crystal, space group, system, experiment, functional, remark, result
HgZn3S4, P3m1, "(11-20) facet, 5.8 Å thin film", -, PBEsol, -, ionization energy 6.1 eV
Hf2CH, R-3m, -, -, PBEsol, -, V/N 12 Å^3/atom
Heusler NbRu2Al, -, -, -, PBEsol, doubtful: it includes the strain energy of another functional's geometry, formation energy per atom -0.6 eV per atom
MgCdZn2Te4, P-4m2, "V_Te^0 (next to 2 Mg and 2 Zn), 32-site supercell, all Δμ = 0 relative to the elemental phases", -, r2SCAN, doubtful: it includes the strain energy of another functional's geometry, E_form 3.7 eV
CoPd, P-3m1, "(10-10) facet, 6.8 Å thin film", -, LDA, -, electronic DOS in a window of about ±0.2 eV centered on the Fermi energy 1.199 states/eV per atom; spin polarization near E_F -63.40 %; maximum atom-resolved spin moment 1.858 μB
RuO2 (ruthenium oxide), I4_1/amd, "(110) facet, 6.7 Å thin film", "RuO2 (tetragonal, P42/mnm): work function = 5.2 eV", PBEsol, -, work function Φ 4.7 eV
ZrN (zirconium mononitride), P6_3/mmc, "V_N^0, cell size N_atoms = 36", -, SCAN, -, electronic DOS in a window of about ±0.4 eV centered on the Fermi energy 0.280 states/eV per atom
Si2GeN4, P1, "Ga_Ge (site 2 of 4), 1/4 substitution", -, r2SCAN, doubtful: it includes the strain energy of another functional's geometry, substitutional energy 1.3 eV